* Mo (space group Im-3m), Mg-N pair (Mg on Mo's site and interstitial N), 108-site supercell, 1.91 Å apart, sharing 4 host neighbours, N beside 5 Mo: DFT-r2SCAN (remark: not checked against measurements; the interaction reaches far, so further shells and periodic images may matter) Eb (positive if bound) 0.715 eV
* Ru (elemental ruthenium) (space group #194), interstitial C paired with Si substituting for Ru, separated by 4.50 Å, 1 host atom adjacent to both, 6 Ru around C, 96-site supercell: RPBE on rescaled r2SCAN geometries (remark: not checked against measurements; the interaction reaches far, so further shells and periodic images may matter) Eb (positive if bound) 0.115 eV
* Cu (copper) (space group #225), pair of substitutional Ta and P atoms on the Cu sublattice, 108-site supercell, pair separation 2.52 Å, lattice-site separation 2.53 Å, 4 common host neighbors: PBEsol on rescaled r2SCAN geometries (remark: the same calculation in r2SCAN missed its lab check on indium's pairs in Cu and Ag) Eb (positive if bound) 0.296 eV